Calculated properties

The V(Se)-Li(Zn) associate in zinc monoselenide (charge +1, C3v symmetry) was studied in RPBE at r²SCAN's lattice (remark: the structure may be metastable in r2SCAN), where its ⟨d(Li–Se)⟩ (defect Li, 3 neighbors, 64-site cell, 1 k-point) equals 2.396 Å.